DFT (r2SCAN) run on Ac2AuIrO8 (P-1, No. 2) finished: net moment = 0.00 μB per atom
DFT (r2SCAN) run on Nb3Si(PO4)6 (R3) finished: electrons per atom (filled shells, Nb 4d) = 2.4, band centre from the valence band top (filled shells, Nb 4d) = -7.19 eV, electrons per atom (filled shells, Si 3p) = 0.7, band centre from the valence band top (filled shells, Si 3p) = -9.95 eV, electrons per atom (filled shells, P 3p) = 1.0, band centre from the valence band top (filled shells, P 3p) = -8.71 eV
DFT (r2SCAN) run on Mn2Pd5Zn (Pbam, No. 55) finished: mean Bader basin volume (Mn) = 10.9 Å³, mean Bader basin volume (Pd) = 16.8 Å³, mean Bader basin volume (Zn) = 11.4 Å³
DFT (r2SCAN) run on Sm2SiO4Se (Pbcm, No. 57) finished: bulk modulus = 115 GPa
r2SCAN + spin-orbit coupling run on C11H14N4O2 (P1, No. 1) finished: r2SCAN gap with the coupling = 4.84 eV
r2SCAN+U run on SrMn(PO4)2 (P-3, No. 147) finished: mean spins with what they induce (Mn) = 3 μB
DFT (r2SCAN) run on PdPt9Al2 (P4/mmm) finished: states at Fermi level with spin-orbit coupling = 0.82 per eV per atom
DFT (r2SCAN) run on Ti4CrSi3 (I4/mcm) (remark: metallic, and in good metals electrons carry most of the heat) finished: bulk over shear modulus = 1.44, longitudinal sound speed = 7.64 km/s, transverse sound speed = 4.58 km/s, mean sound speed = 5.07 km/s, Debye temperature = 619 K, minimum lattice thermal conductivity = 1.6 W/(m K)